| formula | case | theory | remark | result |
|---|---|---|---|---|
| (-111)-oriented monoclinic HfO2 after surface hydroxylation (2.3 × 10¹⁴ terminal and 2.3 × 10¹⁴ bridging OH groups/cm²) | adsorbed product of the step O-SiH2(NHtBu)* + H2O → O-SiH2(OH)* + tBuNH2 (earlier: SiH2(NHtBu)2 binds at O-H and loses NHtBu as tBuNH2), surface concentration Γ = 0.76 nm⁻² | r2SCAN on r2SCAN+rVV10 geometries | the product may have lower forms | adsorbate-induced vacuum level shift relative to the adsorbate-free surface -0.17 eV |
| hydroxylated α-Al2O3(1-102), with 4.1 terminal OH and 4.1 bridging OH per nm² | C atom (bonded to 3 H and C) of intact adsorbed EtSH, coverage 0.82 per nm² | HSE06 ΔSCF on r2SCAN+rVV10 geometries | its lab check passed, but had no case like this; at best metastable, as a reacted form is lower | C 1s core-level binding energy (CLBE, from the surface's pre-adsorption vacuum level, aligned to one measured peak) 290.18 eV |